At the r²SCAN + SOC level, C₆H₁₀N₈O₁₂Sr in C2/c shows a spin-splitting energy ΔE (VB) of 0.00 meV, a valence-band linear Rashba/Dresselhaus spin-splitting coefficient of 0.00 eV Å, a SOC-induced conduction-band spin splitting of 0.00 meV and a spin-splitting parameter α of the conduction band of 0.00 eV Å.
According to r2SCAN meta-GGA, La2Ni3RuGe4 in P-4m2 (remark: metallic, and in good metals electrons carry most of the heat) has a K/μ of 1.91, a vl of 5.16 km/s, a shear wave velocity of 2.87 km/s, a vm of 3.19 km/s, a Debye characteristic temperature of 367 K and a κL,min of 0.90 W m-1 K-1.
At the r2SCAN meta-GGA level, ScAu6Zn5 in Cmmm shows an average Bader charge of Sc of 1.67 e, an average Bader charge of Au of -0.76 e and an average Bader charge of Zn of 0.57 e.
At the r²SCAN+U+rVV10 level, Ag1 Br6 Li2 Mn1 in P1 shows a mean atoms-in-molecules (AIM) basin volume for Li of 3.8 Å³, a mean atoms-in-molecules (AIM) basin volume for Ag of 18.1 Å³, a mean atoms-in-molecules (AIM) basin volume for Mn of 11.6 Å³ and a mean atoms-in-molecules (AIM) basin volume for Br of 34.1 Å³.
According to r²SCAN+U shifted to the HSE06 gap, Co1 Mn1 O6 W1 in P3̄1c has a direct-transition absorption onset at α = 1 × 10⁴ cm⁻¹ of 2.93 eV, a calculated onset–gap separation (E_onset − E_gap) of 0.15 eV, a direct-transition absorption onset at α = 10 × 10⁴ cm⁻¹ of 3.13 eV, an α at 589 nm (direct transitions only) of 0.00 per μm and an ideal PCE at 0.5 μm absorber thickness (direct transitions only) of 5.0 %.
At the r2SCAN meta-GGA level, La(SH)S in P21/m shows a calculated energy gap of 2.80 eV.
At the HSE06 hybrid DFT level, Dy1 Na2 S4 Tm1 in P2/m (remark: 4f levels left out) shows a calculated minimum direct band gap of 3.22 eV.
According to r2SCAN meta-GGA, 197Au Mössbauer spectroscopy of Au1 Bi1 Pd2 in Fm3̄m has a quadrupole splitting ΔEQ of Au of 0.00 mm/s.
At the r2SCAN meta-GGA level, Ir1 Sn4 Zn1 in C2/m shows a mean atoms-in-molecules (AIM) basin volume for Ir of 22.6 Å³, a mean atoms-in-molecules (AIM) basin volume for Zn of 15.1 Å³ and a mean atoms-in-molecules (AIM) basin volume for Sn of 22.9 Å³.
According to r²SCAN+rVV10, Na2SrOsCl8 in P2/m has an E_above_hull of 84 meV atom⁻¹, an E_coh per atom of 3.60 eV/atom, a density of 3.21 g/cm^3 and a formation enthalpy with spin-orbit coupling of -1.659 eV/atom.
At the r²SCAN+rVV10 level, K2P2S6 in Immm shows a K/μ of 2.35, a vl of 3.44 km/s, a shear wave velocity of 1.79 km/s, a vm of 2.01 km/s, a Debye characteristic temperature of 204 K and a κL,min of 0.46 W m-1 K-1.
According to r2SCAN meta-GGA, Cu2 Hf2 In1 in P4/mbm has a mean atoms-in-molecules (AIM) basin volume for Hf of 15.1 Å³, a mean atoms-in-molecules (AIM) basin volume for Cu of 17.4 Å³ and a mean atoms-in-molecules (AIM) basin volume for In of 22.4 Å³.